{"formula": "polar orthorhombic (Pca21) ZrO2 with Cr on 6.25% of the cation sites and compensating vacancies on 1.56% of the O sites", "case": "stress-free, one quasi-random Zr30Cr2O63 cell", "xc": "r2SCAN+rVV10", "CN_eff(Cr)": 5.5, "average bond distance of Cr to its bonded neighbors [angstrom]": 2.004, "CN_eff(Zr)": 6.6, "average bond distance of Zr to its bonded neighbors [angstrom]": 2.139, "CN_eff(O)": 3.4, "average bond distance of O to its bonded neighbors [angstrom]": 2.131}
{"formula": "Cr-doped monoclinic Hf0.5Zr0.5O2 (P21/c) with Cr on 18.8% of cation sites and charge-compensating vacancies on 4.69% of O sites", "case": "relaxed lattice parameters and positions (zero stress), one Hf13Zr13Cr6O61 SQS, no configurational averaging", "xc": "r2SCAN+rVV10", "remark": "the atoms moved further after the cell was relaxed, which leaves some stress", "CN_eff(Cr)": 5.3, "average bond distance of Cr to its bonded neighbors [angstrom]": 1.995, "CN_eff(Hf)": 6.5, "average bond distance of Hf to its bonded neighbors [angstrom]": 2.116, "CN_eff(Zr)": 6.5, "average bond distance of Zr to its bonded neighbors [angstrom]": 2.129}
{"formula": "HfO2:Cr (Pca2₁, 18.8% cation-site substitution, 4.69% of O sites vacant for charge balance)", "case": "relaxed lattice parameters and positions (zero stress), one Hf26Cr6O61 SQS, no configurational averaging", "xc": "r2SCAN+rVV10", "CN_eff(Cr)": 5.2, "average bond distance of Cr to its bonded neighbors [angstrom]": 1.986, "CN_eff(Hf)": 6.5, "average bond distance of Hf to its bonded neighbors [angstrom]": 2.115, "CN_eff(O)": 3.3, "average bond distance of O to its bonded neighbors [angstrom]": 2.094}